[DFT (r2SCAN)] RaCd₂Sb₂ (P3̄m1): mean atomic volume = 34 Å3/atom
[DFT (PBEsol)] Ba3Ca (Cmmm): ΔHf = 0.0 eV per atom
[DFT-LDA] Hf₃MoZr₂C₂N₄ (Amm2) (remark: doubtful: it includes the strain energy of another functional's geometry): mixing energy relative to Hf₂ZrCN₂ and Mo₂ZrCN₂ in the I4/mmm structure = 0.861 meV/atom
[PET-MAD-S 1.6 (machine-learned potential)] Ta₃MoC₄ (Pmmm) (remark: without LO-TO splitting): highest Γ-point phonon frequency = 641 1/cm
[HSE06+BSE] RbY₂TlS₄ (P6̄m2), fixed RbY₂TlSe₄ cell: RI at 589 nm (incl. excitons) = 2.623
[GFN1-xTB (tight binding)] Al₅NP₄ (I4̄): compression modulus = 73 GPa
[hybrid DFT (HSE06)] LaSc₂Ga₂ (I4/mmm): mean atomic volume = 24 Å3/atom
[DFT (r2SCAN)] SrAgPO₄ (Cmcm): mass per unit volume = 4.891 g/cm^3, mean distance to the closest neighbouring atom = 1.797 Å, a-axis length = 5.867 Å, length of lattice vector b = 9.416 Å, cell length c = 7.140 Å, average distance from P to its 4 nearest neighbors = 1.548 Å